Calculated properties

crystal	case	theory	remark	0 K thermochemical threshold energy [eV]
the gas-phase dissociative electron attachment e⁻ + Ir(acac) → Ir + acac⁻	acac: acetylacetonato	CCSD(T)//ωB97X-D3(BJ)	not checked against measurements; some of this molecule's thresholds have a large triples correction; includes a large, rough spin-orbit shift	0.55
electron-impact ion-pair formation from the gas-phase Co(CO)(NO)–pyridine adduct, giving Co(CO)(NO)⁻ and the pyridine radical cation with the electron scattered	py: pyridine	B2GP-PLYP-D3(BJ)//ωB97X-D3(BJ)	not checked against measurements	8.61
gas-phase dissociative electron attachment e⁻ + V(NtBu)Cl3 → V(NtBu)Cl2 + Cl⁻	-	PBE0-D3(BJ)//ωB97X-D3(BJ)	not checked against measurements; the double hybrid and the other functionals disagree	-0.09
gas-phase dissociative electron attachment e⁻ + RhCp(vtms)(CO) → Rh(vtms)(CO) + Cp⁻	vtms: vinyltrimethylsilane	PBE0-D3(BJ)//ωB97X-D3(BJ)	not checked against measurements	1.72
gas-phase ion-pair formation e⁻ + Co(CO)2(NO)(NCMe) → Co(CO)(NO)(NCMe)⁻ (rearranged) + CO⁺ + e⁻	NCMe: acetonitrile	B2GP-PLYP-D3(BJ)//ωB97X-D3(BJ)	not checked against measurements; the double hybrid and the other functionals disagree	15.32
gas-phase dissociative electron attachment e⁻ + Mo(acac)3 → Mo(acac)2⁻ (rearranged) + acac	acac: acetylacetonato	r2SCAN-D4//ωB97X-D3(BJ)	not checked against measurements; a ground state's spin is unsure	3.40
the gas-phase ion-pair formation e⁻ + PtMe2(PMe3) → PtMe(PMe3)⁺ + CH3⁻ + e⁻	-	PBE0-D3(BJ)//ωB97X-D3(BJ)	not checked against measurements	8.38
gas-phase dissociative electron attachment e⁻ + AsMe2(NiPr2) → AsMe(NiPr2)⁻ + CH3	-	PBE0-D3(BJ)//ωB97X-D3(BJ)	not checked against measurements	1.83